MgTiZn [P4/nmm]
functional: DFT-PBEsol
elastic constant C33: 107.8 GPa
elastic constant C44: 60.73 GPa
Drude plasma energy (mean over directions): 3.760 eV
Drude plasma energy (in the basal plane): 4.230 eV
Drude plasma energy (along c): 2.572 eV
resistivity times mean free path, ρλ (mean over directions): 14.48 10⁻¹⁶ Ω m²

Mg₃RhAg₂ [P4/mmm, no. 123]
functional: DFT-PBEsol
elastic constant C33: 99.19 GPa
elastic constant C44: 62.12 GPa
Poisson's ratio (Hill average): 0.287
longitudinal speed of sound in a polycrystal: 4.660 km/s
transverse speed of sound in a polycrystal: 2.545 km/s
elastic Debye temperature: 331.0 K

eta-Ti₃N₂ [R3̄m, no. 166]
functional: DFT-PBEsol
elastic constant C33: 423.6 GPa
elastic constant C44: 62.96 GPa
Poisson's ratio (Hill average): 0.300
longitudinal speed of sound in a polycrystal: 8.153 km/s
transverse speed of sound in a polycrystal: 4.354 km/s
elastic Debye temperature: 652.4 K

ScTi₂Al₄ [I4/mmm, no. 139]
functional: DFT-PBEsol
elastic constant C33: 166.3 GPa
elastic constant C44: 78.89 GPa
Poisson's ratio (Hill average): 0.232
longitudinal speed of sound in a polycrystal: 7.527 km/s
transverse speed of sound in a polycrystal: 4.448 km/s
elastic Debye temperature: 568.5 K

Y₃Pt₂Zn [P4/mmm, no. 123]
functional: DFT-PBEsol
elastic constant C33: 135.4 GPa
elastic constant C44: 42.15 GPa
Poisson's ratio (Hill average): 0.315
longitudinal speed of sound in a polycrystal: 3.997 km/s
transverse speed of sound in a polycrystal: 2.078 km/s
elastic Debye temperature: 251.3 K

Ag₂CuSbS₄ [I4̄2m, no. 121]
functional: WC
elastic constant C33: 90.40 GPa
elastic constant C44: 21.99 GPa
Poisson's ratio (Hill average): 0.389
longitudinal speed of sound in a polycrystal: 4.209 km/s
transverse speed of sound in a polycrystal: 1.794 km/s
elastic Debye temperature: 214.9 K

Pd₃TeSe₅ [P3m1, no. 156]
functional: rVV10
elastic constant C33: 69.06 GPa
elastic constant C44: 14.02 GPa
Poisson's ratio (Hill average): 0.348

Ta₂P₃ [P6̄m2, no. 187]
functional: optPBE-vdW
elastic constant C33: 369.6 GPa
elastic constant C44: 91.78 GPa
Poisson's ratio (Hill average): 0.269
longitudinal speed of sound in a polycrystal: 5.284 km/s
transverse speed of sound in a polycrystal: 2.969 km/s
elastic Debye temperature: 380.2 K

LaLuP₂ [P4/mmm, no. 123]
functional: DFT-HSE06
elastic constant C33: 191.6 GPa
elastic constant C44: 46.26 GPa
Poisson's ratio (Hill average): 0.217
longitudinal speed of sound in a polycrystal: 5.020 km/s
transverse speed of sound in a polycrystal: 3.019 km/s
elastic Debye temperature: 341.4 K

Y3Zn2Ga [P4/mmm]
functional: DFT-PBEsol
elastic constant C33: 99.96 GPa
elastic constant C44: 55.68 GPa
Drude plasma energy (mean over directions): 3.472 eV
Drude plasma energy (in the basal plane): 3.580 eV
Drude plasma energy (along c): 3.245 eV
resistivity times mean free path, ρλ (mean over directions): 15.95 10⁻¹⁶ Ω m²

KAl₂NbO₆ [R3, no. 146]
functional: DFT-PBEsol
elastic constant C33: 255.8 GPa
elastic constant C44: 56.07 GPa
Poisson's ratio (Hill average): 0.285
longitudinal speed of sound in a polycrystal: 7.579 km/s
transverse speed of sound in a polycrystal: 4.155 km/s
elastic Debye temperature: 629.5 K

MoSi₅C₆ [P3m1, no. 156]
functional: GFN1-xTB (tight binding)
elastic constant C33: 354.0 GPa
elastic constant C44: 89.75 GPa
Poisson's ratio (Hill average): 0.244
longitudinal speed of sound in a polycrystal: 9.446 km/s
transverse speed of sound in a polycrystal: 5.495 km/s
elastic Debye temperature: 798.4 K